Computed values

## Ge monomer on bare MgO(100)
r²SCAN+rVV10 results
remark: this method missed its lab check on barriers; assumes that the spin changes freely along the path
surface migration energy by the hopping mechanism, easiest direction: 0.826 eV

## bond scission N₂H₄* → NH₂NH* + H* on Mo(110) bearing 1.1 coadsorbed toluene per nm², 1.75 nm² cell
rev-vdW-DF2 results
N-H bond length in the transition state (breaking bond): 1.30 angstrom
magnitude of the imaginary vibrational wavenumber at the saddle point, slab kept rigid: 1206 cm^-1
Bader charge on the adsorbate in the transition state (net): -0.34 e
ZPE(TS) − ZPE(reactant state): -0.17 eV

## the gas-phase protolysis InH2Cl + H2 → InH3 + HCl
ωB97X-D3(BJ) results
r(In–H) for the bond formed in the first product: 1.72 angstrom
MBO(In–H) for the new bond in the first product: 0.96
Hirshfeld partial charge on the In atom of the first product: 0.45 e
length of the newly formed H–Cl bond in the second product: 1.28 angstrom
H–Cl Mayer bond order in the second product (new bond): 0.99

## HfO₂(001) (monoclinic, hydroxylated, 7.6 bridging OH/nm²), loss peak (mostly the O-H stretch of OH bonded to two Hf) in the infrared difference spectrum (after less before, reacting groups only, field normal to the surface, 20 cm-1 line width) of the step O-H* + O-MoO2Cl* → (O)2MoO2* + HCl (earlier: MoO2Cl2 binds at O-H and loses Cl as HCl), 1.1 nm² cell
r²SCAN+rVV10 results
remark: not checked against measurements; the product may have lower forms
decrease in IR intensity per cell (single-line equivalent, matched by peak height): 24 km/mol

## bare Nb(110) substrate, ordered monolayer of the thiol C10H5F17S (R-SH → RS* + ½ H2, R = 1H,1H,2H,2H-perfluorodecyl), 3.72 molecules per nm², 2 per cell
rev-vdW-DF2 results
remark: this kind of calculation missed its lab check
monolayer height, measured from the uncoated surface's highest atom to the molecules' highest atom with H omitted: 14.7 angstrom

## amorphous mixed oxide of indium, gallium and zinc in the atomic proportions 1:2:1, In atom (bonded to 5 O at 2.08 to 2.27 Å), defect-free, quenched sample 7
r²SCAN with semicore states results
remark: such values missed their lab check, which had only other elements; a learned potential made the glass
¹¹⁵In NQCC (C_Q): -178 MHz

## cleavage of Si-O in Si(CF₃)(OH)₂-OSiH₃ by H₃PO₄ in water, Si(CF₃)(OH)₂-OSiH₃ being a cluster model of either a low-k film or a silane monolayer, 3 further explicit waters, etchant at 1 mol/L, associative path
PBE0-D3(BJ)/SMD//B3LYP-D4 results
remark: this method missed its lab check; in ωB97M-V/SMD it lies below a neighboring minimum, so is no barrier from that side
G(TS2) − G(separated reactants) for H transfer at 25 °C: 36.0 kJ/mol

## polar orthorhombic (Pca21) HfO2 with Ho on 12.5% of the cation sites and compensating vacancies on 3.12% of the O sites, stress-free, one quasi-random Hf28Ho4O62 cell
DFT (PBEsol) results
remark: not checked against measurements
Hill average of the bulk modulus, K_H: 203 GPa
shear modulus (Voigt–Reuss–Hill average): 87 GPa